Simulation summary

DFT (r2SCAN) predicts that a metal with a share of the trapped electrons at an O vacancy (charge 0) in amorphous InZnO_x (In/Zn = 1/1) (remark: such values missed their lab check; a learned potential made the glass; some sites may ionize in a larger cell; some sites include a lasting rearrangement of the glass) has a mean absolute ⁶⁷Zn quadrupolar coupling constant C_Q over 10 sites where that atom is Zn of 26.3 MHz, a lowest absolute value of C_Q(⁶⁷Zn) across 10 Zn-occupied sites of 5.2 MHz, a largest absolute ⁶⁷Zn quadrupole coupling constant C_Q among 10 sites occupied by Zn of 55.0 MHz and a SD (1σ) of abs(C_Q) for ⁶⁷Zn over 10 Zn sites of 16.0 MHz.